First-principles data

Q: What does HSE06-D3(BJ) on r²SCAN+rVV10 geometries give for a bilayer of α-In2Se3-type Al2Te3 (fourfold side down) midway between AbBcA BaAcB and AbBcA CbBaC stacking (sites lettered from the bottom, anions in capitals) (remark: not checked against measurements; rough, as the gap is nearly or fully closed; sensitive to the layer spacing, which this method didn't relax)?
A: The energy relative to AbBcA BaAcB stacking is 32.25 meV per unit cell.

Q: What does r²SCAN+rVV10 give for a bilayer of α-In2Se3-type In2Te3 (fourfold side down) in AbBcA AcCbA stacking (sites lettered from the bottom, anions in capitals) (remark: not checked against measurements; rough, as the gap is nearly or fully closed; a layer's own planes slip at some shifts, so it may keep its form only by symmetry)?
A: The energy relative to AbBcA BaAcB stacking is 110.02 meV per unit cell, the perpendicular distance between facing atomic planes of neighbouring layers is 4.225 Å and the electrostatic potential step Δφ across the slab (vacuum above minus below) is -1863.2 mV.